formula  space group  system  theory  remark  result
C10H2CuF12O4  P-1  at 1 GPa  optB86b-vdW  -  magnetization M 0.03 μ_B/atom
CsBe4As3  P4/mmm  +3% uniaxial strain along [001], other dimensions held  PET-MAD-S 1.6 (machine-learned potential)  -  elastic strain energy 3.812 meV/atom; applied uniaxial stress (σ > 0 for tension) 2.131 GPa
hcp Ru  P63/mmc  +1.6% biaxial strain in the (0001) plane, other dimensions held  r²SCAN  without LO-TO splitting  highest optical phonon frequency at Γ 249 cm^-1
La2Ni17  R-3m  -  r²SCAN  -  computed electronic band gap 0.00 eV